Computed values

amorphous phase of TiSi2O6, one HCl molecule by r2SCAN+rVV10 (remark: not checked against measurements; a learned potential made the glass; for the intact gas, which may also react with the glass; in some cells counted from a lower form of the glass) => incorporation energy at the lowest-energy site (relative to the isolated gas species, negative if bound, median of 5 supercells) -0.46 eV, solution energy E_sol including ZPE at the lowest-energy site (vs. the free gas, negative = bound, median of 5 cells) -0.41 eV
amorphous phase of LaAlO3, one Ar atom by r2SCAN on r2SCAN+rVV10 geometries (remark: not checked against measurements; a learned potential made the glass; in some cells counted from a lower form of the glass, or a structure isn't fully relaxed) => incorporation energy at the lowest-energy site (relative to the isolated gas species, negative if bound, median of 5 supercells) 1.09 eV
organosilicate glass (SiCOH) with CH3/Si = 1 (Si22C22O33H66 model), one Cl2 molecule by PBE0-D3(BJ) on r2SCAN+rVV10 geometries (remark: not checked against measurements; the glass is a bond-switching model; for the intact gas, which may also react with the glass) => incorporation energy at the lowest-energy site (relative to the isolated gas species, negative if bound, median of 5 supercells) -0.33 eV
amorphous phase of Na2Si2O5, one Ar atom by r2SCAN+rVV10 (remark: not checked against measurements; a learned potential made the glass) => incorporation energy at the lowest-energy site (relative to the isolated gas species, negative if bound, median of 5 supercells) 0.03 eV, solution energy E_sol including ZPE at the lowest-energy site (vs. the free gas, negative = bound, median of 5 cells) 0.05 eV